Simulation summary

## HfO2 (P-62m)
GGA-PBE results
formation energy per atom: -3.29 eV per atom
experimental value: HfO2 (phase not stated): formation enthalpy = -271.1 kcal/mol (298 K)

## orthorhombic CrAsO<sub>3</sub> (Pnma)
r²SCAN results
formation energy per atom: -1.70 eV per atom

## monoclinic MoLaO<sub>4</sub>Cl (Pc)
r²SCAN results
density: 4.93 g/cm^3
formation energy with respect to competing phases: -36 meV per atom
cohesive energy E<sub>c</sub>: 5.96 eV per atom

## rhombohedral iron oxide (Fe<sub>2</sub>O<sub>3</sub>) (R-3), transition: Curie
PBE+U linear response results
Weiss temperature from linear-response exchange parameters: -848 K
experimental value: Fe2O3 (hematite, R-3c): Curie-Weiss temperature = -2000 K

## rhombohedral barium holmium oxide (Ba<sub>3</sub>Ho<sub>4</sub>O<sub>9</sub>) (R3)
HSE results
remark: 4f levels left out
calculated E<sub>gap</sub>: 5.15 eV

## tetragonal cesium silver phosphide (CsAg<sub>2</sub>P<sub>4</sub>) (I4/mmm)
r²SCAN results
formation energy per atom: -0.22 eV per atom

## Rb2PdBrF3 (Amm2)
r²SCAN results
net magnetic moment μ: 0.00 μB/atom

## tetragonal neodymium manganese nickel germanide (NdMnNiGe<sub>2</sub>) (P4<sub>2</sub>/mmc)
r²SCAN results
volume: 17.7 Å³ per atom

## monoclinic cobalt palladium oxide (CoPdO<sub>4</sub>) (P2/m)
r²SCAN results
remark: the magnetic order is undecided
net magnetic moment μ: 0.17 μB/atom

## Heusler GaVRu<sub>2</sub>
r²SCAN results
r2SCAN resistivity of a square wire of width 8 nm at 300 K: 70.7 μΩ·cm

## tetragonal rubidium terbium sulfide (RbTbS<sub>2</sub>) (I4/mcm)
HSE results
remark: 4f levels left out
calculated E<sub>gap</sub>: 3.42 eV

## Th3Pt3Sb4 (P3m1)
HSE results
calculated E<sub>gap</sub>: 0.00 eV

## monoclinic copper iron vanadium oxide (Cu<sub>2</sub>FeVO<sub>4</sub>) (P2<sub>1</sub>/m)
r²SCAN results
volume: 11.1 Å³ per atom

## tetragonal platinum indium silicide (Pt<sub>5</sub>InSi) (P4/mmm)
r²SCAN results
formation energy per atom: -0.60 eV per atom

## triclinic As<sub>2</sub>S<sub>3</sub>IBr<sub>2</sub> (P1)
r2SCAN+D4 results
formation energy per atom: -0.04 eV per atom

## hexagonal zirconium tungsten carbide (ZrW<sub>4</sub>C<sub>5</sub>) (P6<sub>3</sub>/mmc)
GGA-PBE results
volume: 11.1 Å³ per atom